DFT results

Mg1 Pu1 Rb1 Te3 (space group P21/m) by r2SCAN+rVV10 => me* (DOS) 10 m₀, conduction-band effective DOS at 300 K 8.5e+20 per cm³, separation between the lowest conduction band and the next one of the same spin 0.00 eV, hole effective mass 0.75 m₀, m*_DOS,h 2.6 m₀, effective density of states for holes at T = 300 K 1.1e+20 per cm³